DFT results

hexagonal NbHfCN(11-20) slab (space group P-6m2), 7.4 Å slab by GGA-PBEsol -> DOS near EF (about ±0.2 eV) 0.303 states/eV per atom
Ni2GeSi (space group Pmc21), (010) surface, 5.6 Å film by GGA-PBE -> DOS near EF (about ±0.2 eV) 0.641 states/eV per atom
tetragonal TiZr2N3 (space group I4/mmm) by GGA-PBEsol -> DOS near EF (about ±0.2 eV) 0.372 states/eV per atom
C54 TiGe2 (space group Fddd), (001) surface, 11.0 Å film by r²SCAN -> DOS near EF (about ±0.2 eV) 0.688 states/eV per atom
L12 Fe3Ge(111) slab, 4.2 Å slab by r²SCAN -> DOS near EF (about ±0.2 eV) 1.176 states/eV per atom, spin polarization ratio near the Fermi energy -56.35 %, largest on-site spin moment 2.849 μ_B
Ta3Ge5Si (space group C2), (001) surface, 6.7 Å film by GGA-PBEsol -> DOS near EF (about ±0.2 eV) 0.697 states/eV per atom
PdNiSi (space group P-62m), (10-10) surface, 15.9 Å film by GGA-PBE -> DOS near EF (about ±0.2 eV) 0.314 states/eV per atom
hexagonal Cd3Sc(0001) slab (space group P63/mmc), 9.6 Å slab by optB86b-vdW (remark: doubtful) -> DOS near EF (about ±0.2 eV) 0.706 states/eV per atom
orthorhombic NiPdGeSi (space group Pmn21) by GGA-PBE -> DOS near EF (about ±0.2 eV) 0.275 states/eV per atom
ZnGePAs (space group R3m) by GGA-PBEsol -> DOS near EF (about ±0.2 eV) 0.080 states/eV per atom
monoclinic Al2Ga (space group C2/c) by DFT-LDA -> DOS near EF (about ±0.2 eV) 0.378 states/eV per atom
beta-molybdenum digermanide(001) slab, 16.4 Å slab by rSCAN -> DOS near EF (about ±0.2 eV) 0.372 states/eV per atom
rhombohedral CrTiC2 (space group R-3m) by GGA-PBEsol (remark: doubtful) -> DOS near EF (about ±0.2 eV) 0.499 states/eV per atom, average vF 2.788 10⁵ m/s
WMoSi4 (space group C2/m), (100) surface, 7.9 Å film by optB88-vdW -> DOS near EF (about ±0.2 eV) 0.506 states/eV per atom
La3Sc (space group Imm2) by GGA-PBEsol -> DOS near EF (about ±0.2 eV) 1.718 states/eV per atom, average vF 2.159 10⁵ m/s
NiAs-type titanium monosulphide by PBE+rVV10L -> DOS near EF (about ±0.2 eV) 0.620 states/eV per atom
tetragonal copper monoxide (CuO) (space group P42/mmc), (101) facet, 7.7 Å slab by GGA-PBEsol -> DOS near EF (about ±0.2 eV) 0.669 states/eV per atom
monoclinic Cr5W2(110) slab (space group C2/m), 12.0 Å slab by GGA-PBE (remark: doubtful) -> DOS near EF (about ±0.2 eV) 0.909 states/eV per atom
cubic GaInPt(110) slab (space group F-43m), 6.6 Å slab by GGA-PBE (remark: doubtful) -> DOS near EF (about ±0.2 eV) 0.635 states/eV per atom
orthorhombic WVSi4(010) slab (space group Cmmm), 11.7 Å slab by r²SCAN -> DOS near EF (about ±0.2 eV) 0.537 states/eV per atom
rhombohedral Nb2CN (space group R-3m) by GGA-PBEsol -> DOS near EF (about ±0.2 eV) 0.316 states/eV per atom, average vF 7.379 10⁵ m/s
monoclinic Cu3Pt (space group C2/m) by r²SCAN+rVV10 -> DOS near EF (about ±0.2 eV) 0.338 states/eV per atom, average vF 7.164 10⁵ m/s
PtAuSn2 (space group P-3m1), (11-20) surface, 4.3 Å film by GGA-PBE -> DOS near EF (about ±0.2 eV) 0.333 states/eV per atom
PbO-type ferrous telluride, two-dimensional crystal, 4L by rev-vdW-DF2 -> DOS near EF (about ±0.2 eV) 0.692 states/eV per atom, spin polarization ratio near the Fermi energy 13.46 %, largest on-site spin moment 1.981 μ_B
Ag, (0001) film, about 7 Å thick, with Au for the outermost Ag by GGA-PBE -> DOS near EF (about ±0.2 eV) 0.292 states/eV per atom
tetragonal TiHfN2(110) slab (space group P4/mmm), 4.4 Å slab by DFT-LDA -> DOS near EF (about ±0.2 eV) 0.549 states/eV per atom
monoclinic Al8Co3(100) slab (space group C2/m), 4.0 Å slab by r²SCAN -> DOS near EF (about ±0.2 eV) 0.921 states/eV per atom
orthorhombic AuCoFe2(110) slab (space group Pmmm), 8.5 Å slab by GGA-PBEsol -> DOS near EF (about ±0.2 eV) 0.967 states/eV per atom, spin polarization ratio near the Fermi energy -67.78 %, largest on-site spin moment 2.738 μ_B
Sn2SSe2Te (space group Pm) by PBEsol+D3(BJ) -> DOS near EF (about ±0.2 eV) 0.099 states/eV per atom
orthorhombic TaTiSi4(110) slab (space group F222), 8.3 Å slab by r²SCAN -> DOS near EF (about ±0.2 eV) 0.498 states/eV per atom
MgSiTe3 (space group R3m) by r²SCAN (remark: doubtful: the k-mesh, or the interpolation on it, may be too coarse) -> DOS near EF (about ±0.2 eV) 0.442 states/eV per atom
SnSi4C2Ge3 (space group Cm), (010) surface, 5.5 Å film by r²SCAN -> DOS near EF (about ±0.2 eV) 0.326 states/eV per atom